VCoSi in F-43m, No. 216, +0.8% biaxial strain in the (001) plane / LDA (remark: without LO-TO splitting) / highest Γ-point phonon frequency: 380 cm⁻¹
TaNi<sub>2</sub>Si<sub>2</sub> in I4/mmm, No. 139 / PET-OMat-S (machine-learned potential) (remark: without LO-TO splitting) / highest Γ-point phonon frequency: 544 cm⁻¹